{"compound": "ordered Hf0.5Zr0.5O2", "space_group": "Pc, #7", "system": "N_i defect, net spin 0 μB at charge +1 and 1 μB at charge 0", "method": "HISS", "remark": "a lower electronic state was found; one vibration describes it poorly; the carrier changes its orbital on the way; such barriers missed their lab check, and real ones can be far lower", "electron capture barrier from Marcus theory (initial charge state +1) [eV]": 0.06}
{"compound": "monoclinic (P21/c) HfO2 with Al on 9.38% of the cation sites and P on 9.38% of the cation sites", "system": "stress-free, one quasi-random Hf26Al3P3O64 cell", "method": "r2SCAN+rVV10", "monoclinic angle [deg]": 101.1, "cell volume per cation [Å³]": 33.99}
{"compound": "3C-silicon carbide", "space_group": "F-43m, #216", "system": "B_C–N_C complex, 3C polytype, charge +1, spin 1/2, about Cs symmetry", "method": "PBEsol on HSE06 geometries", "spin population summed over all B atoms [electrons]": 0.23, "spin population summed over all C atoms [electrons]": 0.58, "spin population summed over all N atoms [electrons]": 0.00, "spin population summed over all Si atoms [electrons]": 0.20}
{"compound": "alpha-cristobalite SiO2 (101) surface carrying 4.9 × 10¹⁴ single silanols/cm²", "system": "band of the skeletal bend at CH bonded to two C and O (mixed with the skeletal bend at Hf bonded to five O; the lower in wavenumber of 2 such; one mode per cell) at the reacting site after the step O-H* + Hf(OiPr)4 → O-Hf(OiPr)3* + iPrOH, 1.6 nm² cell", "method": "DFT (PBEsol)", "remark": "such values missed their lab check in r2SCAN+rVV10; another conformer than in r2SCAN+rVV10; the product may have lower forms", "harmonic vibrational wavenumber ν̃ [cm^-1]": 312}